Calculations on the reaction Ru(EtCp)2 → C14H17Ru* + H* (by C-H scission; Ru(EtCp)2 = bis(ethylcyclopentadienyl)ruthenium) at a full inhibitor layer of 1,3-dimethylimidazol-2-ylidene (bound by IMe → C5H7N2* + ½ H2; 3.4 per nm²), less one molecule per cell, on pristine Cu(111) (1.48 nm² cell) with r2SCAN+rVV10 (remark: an unconfirmed saddle) yield a Bader charge of the reacting Cu atom at the transition state of 0.16 e, a Bader charge of the reacting C atom at the transition state of -0.17 e and a Bader charge of the reacting H atom at the transition state of -0.11 e.